First-principles data

Formula  Symmetry  Theory  Result
orthorhombic Cu4MnHoP3  Pnma  r2SCAN  mean Bader basin volume (Ho) 15.0 Å³; mean Bader basin volume (Mn) 11.1 Å³; mean Bader basin volume (Cu) 11.7 Å³; mean Bader basin volume (P) 18.2 Å³
Ca2IrPtZn  Imm2  r2SCAN  colour CIELAB (L*) 74; colour CIELAB (a*) 1; colour CIELAB (b*) 4; colour CIELAB (C*) 4